DFT results

Task: estimate the PBEsol+DMFT result for rhombohedral CuFeSb [R3m, no. 160].
Answer: largest local d moment surviving at long times in the paramagnet 2.390 μ_B and highest instantaneous on-site magnetic moment of the d electrons 2.627 μ_B

Task: estimate the MACE-MPA-0+D3(BJ) (machine-learned potential) result for the (11-20) face of hexagonal KHBr2 [P63/mmc, no. 194] (d_slab = 10.2 Å).
Answer: surface energy per unit area 0.19 J m⁻²

Task: estimate the MACE-MPA-0 (machine-learned potential) result for the (10-10) face of hexagonal Sc6WSb2 [P-62m, no. 189] (d_slab = 19.6 Å).
Answer: surface energy per unit area 0.94 J m⁻²

Task: estimate the optB86b-vdW result for tetragonal Rh3CoAl4 [P4/mmm, no. 123].
Answer: DOS near EF (about ±0.4 eV) 0.318 states/eV per atom, DOS spin polarization near EF 6.91 % and max. atomic spin moment ms 0.320 μ_B

Q: What does PET-OMat-S (machine-learned potential) give for a neutral P-on-Al antisite in Ga2Al2P3Sb [C2] (32-atom cell, from the pure elements)?
A: The formation energy is 2.38 eV.

Task: estimate the PET-OMat-S (machine-learned potential) result for cubic Ta3Mo5 [Im-3m, no. 229].
Answer: bulk modulus B 230 GPa

Task: estimate the GGA-PBEsol result for CdTaNbO6 [Cm].
Answer: longitudinal wave velocity of the polycrystalline aggregate 5.160 km s⁻¹, vt (polycrystal) 2.677 km s⁻¹ and ΘD (elastic) 376.5 K

Q: What does rVV10 give for tetragonal LaPt2AlSi [P4/nmm, no. 129]?
A: The DOS near EF (about ±0.4 eV) is 0.680 states/eV per atom.

Task: estimate the HISS result for orthorhombic SrMgGe [Pnma, no. 62].
Answer: computed lowest direct bandgap 0.535 eV

Task: estimate the GGA-PBEsol result for hexagonal LaIrSb [P-62m, no. 189].
Answer: DOS near EF (about ±0.2 eV) 0.603 states/eV per atom, shear modulus (VRH average) 43.34 GPa, VRH Young's modulus 115.9 GPa, elastic constant C11 167.2 GPa, elastic constant C12 82.31 GPa and elastic constant C13 99.50 GPa

Task: estimate the r²SCAN+D3(BJ) result for trigonal MgSc3In2 [P-3m1, no. 164].
Answer: DOS near EF (about ±0.4 eV) 0.670 states/eV per atom

Q: What does HSE give for the (001) face of orthorhombic SrMg2Pt [Cmcm, no. 63] (d_slab = 16.2 Å) (remark: doubtful: it includes the strain energy of another functional's geometry)?
A: The surface energy per unit area is 0.72 J m⁻².

Task: estimate the HSE result for a Mo_{Au} center in L10 AuCu (on 1 of 16 sublattice sites).
Answer: energy of substitution 2.21 eV

Task: estimate the GGA-PBEsol result for the (010) face of monoclinic Ag3O4 [P21/c, no. 14] (d_slab = 13.8 Å).
Answer: DOS near EF (about ±0.2 eV) 0.579 states/eV per atom

Task: estimate the rev-vdW-DF2 result for trigonal NbS [P3m1, no. 156].
Answer: DOS near EF (about ±0.4 eV) 0.596 states/eV per atom

Task: estimate the HISS result for the (100) face of tetragonal PdGaAl [I4mm, no. 107] (d_slab = 8.3 Å) (remark: doubtful: it includes the strain energy of another functional's geometry).
Answer: surface energy per unit area 1.15 J m⁻²